TlGeI3 (Pm-3m)
functional: TPSS
mh* (harmonic average over directions): 0.042 m0